With r2SCAN+U, we obtain for CsNpI6 (R-3m, rhombohedral) a calculated band gap of 0.00 eV.